Tellurium on a lattice site in Si (defect charge +1, electron spin 1/2, local symmetry close to Td) was studied in PBEsol on HSE06 geometries (remark: probably depends on the cell's size; sensitive to the k-mesh), where its net spin on all the Si atoms equals 0.97 electrons and its net spin on all the Te atoms equals 0.03 electrons.